Within DFT (r2SCAN), MgNi₂Al (P4/mmm) (uniaxial strain ∥ [110]: +0.75%) is found to have a cell volume per atom of 13 Å3/atom. Ca₄Ga₆O₁₃ (I-43m) was studied in DFT (r2SCAN), where its cell volume per atom equals 16 Å3/atom. Within PBEsol+D3, Au4SnSiBi4 (Pm) is found to have a theoretical bandgap of 0.0 eV. NaK₂I₃ (P-3m1) was studied in optB88-vdW, where its theoretical direct gap Eg,dir equals 3.787 eV. Within DFT (r2SCAN), TaNbPt2Pd8 (C2/m) is found to have a cell volume per atom of 15 Å3/atom. monoclinic gallium telluride (C2/m) was studied in rVV10, where its lowest ω_opt(Γ) (< 0 if imaginary) equals 38.68 cm^-1. Within hybrid DFT (HSE06), M'-lutetium tantalate (P2/c) is found to have a theoretical bandgap of 5.7 eV. Within rev-vdW-DF2, Cd5ZnS4Te2 (Cm) is found to have a cell volume per atom of 28 Å3/atom. Within SCAN+rVV10, Mg₂TiGeO₆ (C2/m) (remark: doubtful) is found to have an electron effective mass of 1.26 m0. Nb₄Ni (Fmmm) was studied in vdW-DF2, where its cell volume per atom equals 18 Å3/atom. TaNi₆Zn (P-6m2) was studied in DFT (r2SCAN), where its theoretical bandgap equals 0.0 eV. Within DFT-PBEsol, LiVOsPb (F-43m) is found to have a cell volume per atom of 15 Å3/atom. Within DFT-PBEsol, wurtzite cadmium oxide (initial space group Cmc21) is found to have an E_form of -1.0 eV/atom. When CdO (monteponite, Fm-3m) is measured, the formation enthalpy is -258.2 kJ/mol, or -1.338 eV/atom. Within hybrid DFT (HSE06), Sn3Si2Ge (Imm2) is found to have a first-shell Si bond distance (max.) of 2.609 angstrom. Y₂Rh₂Sb (Immm) was studied in DFT-PBEsol (remark: without LO-TO splitting), where its highest Γ-point phonon frequency equals 200 cm^-1. Within MACE-MPA-0 (machine-learned potential), Na₄OBrI (I4mm) is found to have a cell volume per atom of 24 Å3/atom.